Simulation summary

compound & symmetry & functional & remark & E_f [eV atom⁻¹] \\
\hline
MoVS3Se & #156 & r²SCAN & doubtful: it includes the strain energy of another functional's geometry & -0.9 \\